Computed values

When GeSiO4 [I-4] (-2.4% biaxial strain in the (110) plane) is calculated with DFT-PBEsol, the strain energy is 4.513 meV per atom and the average in-plane stress (tensile positive) is -1.717 GPa.
When Ni2Cu3 [C2/m] (-2% biaxial strain in the (001) plane) is calculated with EAM (force field), the strain energy is 6.841 meV per atom and the average in-plane stress (tensile positive) is -4.896 GPa.
We ran SevenNet-l3i5 (machine-learned potential) on CuGaS2 [R-3m] (+3% biaxial strain in the (0001) plane) and found that its strain energy is 12.63 meV per atom and its average in-plane stress (tensile positive) is 4.085 GPa.
When trigonal Si₃CSn₂ [P3m1] (+4.5% (0001) biaxial strain, out-of-plane dimension fixed) is calculated with SCAN, the strain energy is 48.08 meV per atom and the average in-plane stress (tensile positive) is 7.443 GPa.
When tetragonal LaYAl₂O₆ [I-42m] (-1.5% (001) biaxial strain) is calculated with DFT-r2SCAN, the strain energy is 5.883 meV per atom and the average in-plane stress (tensile positive) is -5.878 GPa.
When β-GaS [P63/mmc] (+0.8% biaxial strain in the (0001) plane) is calculated with PET-OMat-S+D3(BJ) (machine-learned potential), the strain energy is 1.200 meV per atom and the average in-plane stress (tensile positive) is 1.124 GPa.
When 2H-Ag (+1.5% (0001) biaxial strain) is calculated with PET-OMat-S (machine-learned potential), the strain energy is 3.332 meV per atom and the average in-plane stress (tensile positive) is 1.872 GPa.
When orthorhombic ZrTiN [Cmmm] (-1% uniaxial strain parallel to [010]) is calculated with PET-OMAD-S (machine-learned potential), the strain energy is 1.304 meV per atom and the σ_uniaxial (tensile > 0) is -3.055 GPa.
When an ultrathin sheet of TiSTe (under an in-plane biaxial strain of +1%) is calculated with PBE+SOC, the strain energy is 1.375 meV per atom and the average in-plane stress σ_2D (+ tensile, − compressive) is 0.688 N/m.
We ran DFT-PBEsol on rhombohedral Ti₂VTa₂C₅ [R-3m] (+1.5% (0001) biaxial strain) and found that its strain energy is 8.656 meV per atom and its average in-plane stress (tensile positive) is 8.922 GPa.
When hexagonal TiSe [P6₃/mmc] (-2.4% (0001) biaxial strain) is calculated with SevenNet-l3i5 (machine-learned potential), the strain energy is 12.81 meV per atom and the average in-plane stress (tensile positive) is -5.483 GPa.
When trigonal Zn₂SSe [P3m1] (+3% (0001) biaxial strain, out-of-plane dimension fixed) is calculated with rVV10, the strain energy is 17.47 meV per atom and the average in-plane stress (tensile positive) is 4.025 GPa.
We ran DFT (LDA) on orthorhombic TiSi₂O₆ [C222] (+2% (001) biaxial strain) and found that its strain energy is 3.877 meV per atom and its average in-plane stress (tensile positive) is 2.053 GPa.
We ran DFT (LDA) on monoclinic ZrS₃ [P2₁/m] (-2% (001) biaxial strain) and found that its strain energy is 8.248 meV per atom and its average in-plane stress (tensile positive) is -3.506 GPa.
We ran DFT-PBEsol on orthorhombic antiperovskite Ca₃NAs (+1.5% (010) biaxial strain) and found that its strain energy is 3.953 meV per atom and its average in-plane stress (tensile positive) is 2.015 GPa.
When Li2Sr6SbAsO12 [R-3] (+1.6% biaxial strain in the (11-20) plane) is calculated with PET-OMat-S (machine-learned potential), the strain energy is 3.779 meV per atom and the average in-plane stress (tensile positive) is 2.588 GPa.
We ran SevenNet-0 (machine-learned potential) on α-CoSO₄ (-1.2% (100) biaxial strain) and found that its strain energy is 0.802 meV per atom and its average in-plane stress (tensile positive) is -0.953 GPa.
We ran PET-OMat-S (machine-learned potential) on trigonal RuCoNi [P3m1] (+3% (0001) biaxial strain) and found that its strain energy is 29.63 meV per atom and its average in-plane stress (tensile positive) is 12.35 GPa.
When Mn6ZnGeC2 [P4/mmm] (+1.5% uniaxial strain along [001], other dimensions held) is calculated with SevenNet-l3i5 (machine-learned potential), the strain energy is 2.172 meV per atom and the σ_uniaxial (tensile > 0) is 3.902 GPa.
When orthorhombic Si₂GeO₆ [C222] (-3% (100) biaxial strain) is calculated with CHGNet 0.3.0 (machine-learned potential), the strain energy is 12.42 meV per atom and the average in-plane stress (tensile positive) is -4.405 GPa.
We ran MACE-MPA-0 (machine-learned potential) on orthorhombic Ru₄CoNiAl₆ [Cmmm] (+1% (001) biaxial strain) and found that its strain energy is 2.793 meV per atom and its average in-plane stress (tensile positive) is 3.392 GPa.
When TiIr3O8 [Cmmm] (-1% uniaxial strain along [001]) is calculated with DFT-PBE, the strain energy is 1.166 meV per atom and the σ_uniaxial (tensile > 0) is -3.444 GPa.
We ran PET-MAD-S 1.6 (machine-learned potential) on monoclinic Sc₂In₂AlGaN₆ [Pm] (-0.5% (010) biaxial strain) and found that its strain energy is 0.737 meV per atom and its average in-plane stress (tensile positive) is -2.270 GPa.
We ran PET-MAD-S 1.6 (machine-learned potential) on YBCO (YBa2Cu3O7) (+0.5% biaxial strain in the (001) plane) and found that its strain energy is 0.664 meV per atom and its average in-plane stress (tensile positive) is 1.597 GPa.